Calculated properties

1. WReTe$_{2}$ [#8]: r2SCAN+rVV10 density 9.87 g/cm³, energy above competing phases 59 meV/atom, cohesive energy 5.42 eV/atom, states at Fermi level 0.19 per eV per atom
2. YRu2P2 [I4/mmm]: DFT-PBEsol phonon-limited resistivity at 300 K along the best direction 11.18 μΩ cm, ratio of the highest to the lowest resistivity by direction 2.31, phonon-limited resistivity at 77 K by Ziman's formula 2.19 μΩ cm, rise of the phonon-limited resistivity with temperature at 300 K 0.39 % per K, Drude lifetime of the electrons at 300 K 14.5 fs, plasma energy in PBEsol 4.33 eV
3. BaPbLaF$_{7}$ [#44]: DFT-r2SCAN volume 15.9 Å³ per atom
4. TlLaSnCl$_{6}$ [#143]: r2SCAN+rVV10 volume 26.0 Å³ per atom
5. Mg$_{4}$As$_{2}$S [#227]: r2SCAN+rVV10 energy of formation -0.90 eV per atom
6. Na2WO4 [Fd-3m]: DFT-r2SCAN electronic permittivity by r2SCAN 2.73
7. Li$_{3}$Cu$_{2}$In$_{5}$O$_{10}$ [#160]: DFT-r2SCAN density 5.83 g/cm³, energy above competing phases 34 meV/atom, cohesive energy 4.32 eV/atom
8. Re$_{2}$Pt$_{4}$Si [#123]: DFT-r2SCAN net moment 0.00 μB per atom